## MgAg2SiTe4 in I-42m
SCAN results
mean electron mass: 0.13 electron masses

## NiCl2 in P6_3mc, two-dimensional crystal, layer number N = 1
MS2 results
remark: doubtful
mean electron mass: 1.45 electron masses

## CdPb5S6 in P-3m1
GGA-PBEsol results
remark: doubtful
mean electron mass: 0.23 electron masses

## Ga2In2SSe3 in Pm
r²SCAN+D3(BJ) results
mean electron mass: 0.17 electron masses

## ZnCoTe2O6 in P21/c
r2SCAN meta-GGA results
mean electron mass: 4.40 electron masses

## NbSe2Cl2 in P-1, two-dimensional crystal, layer number N = 1
rev-vdW-DF2 results
mean electron mass: 1.38 electron masses

## Zr2Pt3Se10 in C2/m, sheet, 1 layer
DFT-LDA results
remark: doubtful
mean electron mass: 0.39 electron masses

## PbMgBr4 in P2/m, two-dimensional crystal, layer number N = 1
rVV10 results
mean electron mass: 0.37 electron masses